| Compound | Space group | Functional | Interband contribution to ε_2 at 3 eV | Interband contribution to ε_2 at 5 eV |
|---|---|---|---|---|
| Hf3Ti2As3 (hafnium titanium arsenide) | P63/mcm, No. 193 | r²SCAN | 11 | 9.8 |